Simulation summary

formula & space group & system & functional & surface formation energy [J m⁻²] \\
\hline
Ni4B3 & Pnma & (311) surface, no spin & r²SCAN & 2.4 \\